{"compound": "tetragonal Zr₂SiAs₃", "space_group": "P4̄m2", "method": "DFT (r2SCAN)", "lowest Γ-point optical vibrational wavenumber [cm^-1]": 75, "highest Γ-point phonon frequency without LO–TO splitting [cm^-1]": 289}
{"compound": "tetragonal BiCaRb", "space_group": "P4/nmm", "method": "r2SCAN+rVV10", "lowest Γ-point optical vibrational wavenumber [cm^-1]": 47, "highest Γ-point phonon frequency including LO–TO splitting [cm^-1]": 193}
{"compound": "sulvanite-type Cu3TaSe4", "space_group": "P-43m", "method": "r2SCAN+rVV10", "lowest Γ-point optical vibrational wavenumber [cm^-1]": 74, "maximum phonon frequency ω_max [cm^-1]": 285}
{"compound": "orthorhombic Bi₃LaS₆", "space_group": "Pmc2₁", "method": "r2SCAN+rVV10", "lowest Γ-point optical vibrational wavenumber [cm^-1]": 16, "highest Γ-point phonon frequency including LO–TO splitting [cm^-1]": 304, "average frequency of the IR-active modes [cm^-1]": 36}
{"compound": "Rb2PtP2", "space_group": "Cmcm", "method": "r2SCAN+rVV10", "lowest Γ-point optical vibrational wavenumber [cm^-1]": 40, "highest Γ-point phonon frequency including LO–TO splitting [cm^-1]": 505}
{"compound": "BiAgCs₂Br₆ double perovskite", "method": "r2SCAN+rVV10", "lowest Γ-point optical vibrational wavenumber [cm^-1]": -15, "highest Γ-point phonon frequency including LO–TO splitting [cm^-1]": 183}
{"compound": "orthorhombic Ga₄Au", "space_group": "Ccce", "method": "DFT (r2SCAN)", "lowest Γ-point optical vibrational wavenumber [cm^-1]": 38, "highest Γ-point phonon frequency without LO–TO splitting [cm^-1]": 196}
{"compound": "monoclinic MgNaBO₃", "space_group": "C2/m", "method": "r2SCAN+rVV10", "lowest Γ-point optical vibrational wavenumber [cm^-1]": -51, "highest Γ-point phonon frequency including LO–TO splitting [cm^-1]": 1411}
{"compound": "orthorhombic BeKPO₄", "space_group": "Pna2₁", "method": "r2SCAN+rVV10", "lowest Γ-point optical vibrational wavenumber [cm^-1]": 28, "highest Γ-point phonon frequency including LO–TO splitting [cm^-1]": 1262}
{"compound": "LiBaF3", "space_group": "Pm-3m", "method": "r2SCAN+rVV10", "lowest Γ-point optical vibrational wavenumber [cm^-1]": 148, "highest Γ-point phonon frequency including LO–TO splitting [cm^-1]": 511}
{"compound": "CsLiHf2S5", "space_group": "Cm", "method": "r2SCAN+rVV10", "lowest Γ-point optical vibrational wavenumber [cm^-1]": 29, "highest Γ-point phonon frequency including LO–TO splitting [cm^-1]": 427}
{"compound": "rhombohedral Ba₂NH", "space_group": "R3̄m", "method": "r2SCAN+rVV10", "lowest Γ-point optical vibrational wavenumber [cm^-1]": 31, "highest Γ-point phonon frequency including LO–TO splitting [cm^-1]": 841}